We ran r2SCAN meta-GGA on Co substituted on the Al sublattice at the Al-terminated θ-CuAl$_{2}$(001) ‖ O-terminated α-quartz SiO$_{2}$(0001) coincidence interface (one solute per 1.08 nm² of interface, lattice-matched at 3:5 surface cells with a 15° twist, mismatch strain of 3.5% and -0.4% taken up by SiO$_{2}$) (remark: not checked against measurements; an idealized interface, with no sites tried inside the SiO2; the partner has distorted; the fracture surfaces are metastable; may depend strongly on the coverage; the conductor would break within itself first; the bare oxygen-rich face may have a lower form) and found that its free-surface segregation energy from a substitutional site in bulk CuAl2 (negative if bound) (solute on the CuAl2 fracture surface) is -0.35 eV.

We ran r2SCAN meta-GGA on Si-substituted Al site at the metastable Al-terminal θ-CuAl$_{2}$(001)–Ta-terminal WC-type TaN(0001) coincidence-lattice interface (one solute per 1.08 nm² of interface, lattice-matched at 3:15 surface cells with a 15° twist, mismatch strain of 0.1% and -3.7% taken up by TaN) (remark: not checked against measurements; an idealized interface, with no sites tried inside the TaN; the clean interface may be only metastable; the fracture surfaces are metastable; the host has moments that may be an artifact; the conductor would break within itself first) and found that its free-surface segregation energy from a substitutional site in bulk CuAl2 (negative if bound) (solute on the TaN fracture surface) is -1.18 eV.